Calculated properties

According to r2SCAN+rVV10, Ca2MnO3 in P-3m1 has a largest spin moment on one atom of 4.432 μB. At the EAM (force field) level, orthorhombic Co1 Cu1 Ti2 in Imm2 shows a volume of 14.5 Å³ per atom. According to CHGNet 0.3.0 (machine-learned potential), VPt in P21/m (remark: without LO-TO splitting) has a highest zone-center phonon frequency of 208 cm⁻¹. At the r2SCAN level, monoclinic Ag1 Al2 I1 Se3 in Cm shows a hole mass (harmonic mean over directions) of 1.077 m_e. According to PBEsol, CuAlTe2 in I-42d has a lattice constant a of 5.998 Å, a lattice constant c of 11.95 Å, a density of 5.343 g/cm³, a mean distance to the nearest neighbour of 2.573 Å, a shortest distance from Te to its first shell of neighbours of 2.551 Å and a longest distance from Te to its first shell of neighbours of 2.638 Å. Experimentally, CuAlTe2 (I-42d) has a = 5.976, c = 11.8 Å (chalcopyrite, 298 K) and a density of 5.5 g/cm³ (chalcopyrite). According to PBEsol+SOC, tetragonal Ga1 Ir2 Ni1 in P4/mmm has a density of states within about 0.2 eV of the Fermi level of 0.787 states/eV per atom. At the vdW-DF-cx level, ReTe2 in P-6m2 shows a density of states within about 0.2 eV of the Fermi level of 0.774 states/eV per atom. According to PET-OMAD-S (machine-learned potential), orthorhombic P2 Sc1 Y2 Zr1 in Immm (-1.6% biaxial strain in the (001) plane) has an energy relative to the unstrained cell of 5.573 meV/atom and a mean in-plane stress, positive in tension of -2.871 GPa.